Simulation summary

At the r²SCAN level, LT-TbTiGe shows an energy of formation of -0.81 eV per atom.

According to r²SCAN, rhombohedral Ni3RhS6 in #146 has an energy of formation of -0.43 eV per atom.

At the r²SCAN level, BaLa2Mn6Si6 in I4/mmm shows an energy of formation of -0.55 eV per atom.

According to r²SCAN, orthorhombic Au2CuIn in #59 has an energy of formation of -0.12 eV per atom.

According to r²SCAN, tetragonal Y2AsSe in #123 has an energy of formation of -1.97 eV per atom.

At the r²SCAN level, Nb14WGa in P4/mmm shows an energy of formation of -0.04 eV per atom.

At the r²SCAN level, rhombohedral Ti2TaMo2 in #166 shows an energy of formation of -0.14 eV per atom.

According to r2SCAN+rVV10, orthorhombic CsPbAlSe3 in #63 has an energy of formation of -1.07 eV per atom.

According to r2SCAN+rVV10, tetragonal Ca2Bi in #139 has an energy of formation of -0.94 eV per atom.

At the r²SCAN level, tetragonal ZrPd2Pt in #123 shows an energy of formation of -0.94 eV per atom.

At the r2SCAN+rVV10 level, monoclinic Y4AuPTe2 in #10 shows an energy of formation of -1.48 eV per atom.

At the r2SCAN+rVV10 level, tetragonal LaGdO2I2 in #99 shows an energy of formation of -3.04 eV per atom.

At the r²SCAN level, Fe2Pt8Al in C2/m shows an energy of formation of -0.39 eV per atom.

According to r²SCAN, ZrAu6Ga in C2/m has an energy of formation of -0.28 eV per atom.

At the r2SCAN+rVV10 level, orthorhombic CsFeS2 in #71 shows an energy of formation of -1.10 eV per atom.

According to r²SCAN, Mg3Ru3Ga2B in P-62m has an energy of formation of -0.26 eV per atom.

According to r²SCAN, orthorhombic Sc2Ni3 in #71 has an energy of formation of -0.42 eV per atom.

At the r²SCAN level, monoclinic Li2CuUSe4 in #10 shows an energy of formation of -1.12 eV per atom.

At the r²SCAN level, tetragonal Zr3Au2In in #123 shows an energy of formation of -0.50 eV per atom.

At the r2SCAN+rVV10 level, monoclinic La6AsP2S3 in #12 shows an energy of formation of -2.19 eV per atom.

At the r²SCAN level, tetragonal TaPd4Zn5 in #123 shows an energy of formation of -0.46 eV per atom.

According to r2SCAN+rVV10, monoclinic TlIn2UCl8 in #10 has an energy of formation of -1.51 eV per atom.

According to r2SCAN+rVV10, C15H11NO4 in P-1 has an energy of formation of -0.24 eV per atom.

According to r2SCAN+rVV10, K2MnSe2S in P-1 has an energy of formation of -1.04 eV per atom.

At the r²SCAN level, tetragonal ordered Hf0.5Zr0.5PdCuIn in #115 shows an energy of formation of -0.51 eV per atom.

According to r2SCAN+rVV10, CsK2Ag3Sb2 in R-3m has an energy of formation of -0.42 eV per atom.

According to r2SCAN+rVV10, Rb5BrCl4 in C2/m has an energy of formation of -2.21 eV per atom.

At the r2SCAN+rVV10 level, C6H14Mo2N2O8S4Zn in P21 shows an energy of formation of -0.76 eV per atom.

At the r²SCAN level, K7LiSi8 in Pa-3 shows an energy of formation of -0.17 eV per atom.

According to r²SCAN, monoclinic Mg2PdAu2 in #12 has an energy of formation of -0.55 eV per atom.

At the r²SCAN level, orthorhombic CuMnRhSe4 in #74 shows an energy of formation of -0.57 eV per atom.

According to r²SCAN, cubic IrPtSi in #216 has an energy of formation of -0.74 eV per atom.